Simulation summary

rev-vdW-DF2 gives TaCl5 adsorbed on Al-terminated Al3Ta(110) precovered with 17.2 Al per nm² (1.4 nm² cell) (remark: an adsorbed state may be short-lived) a shortest Ta–Al bond length between adsorbate and surface of 2.95 Å, a shortest Cl–Al bond length between adsorbate and surface of 2.34 Å and a r_max(Ta–Cl), adsorbate-internal bonds of 2.48 Å.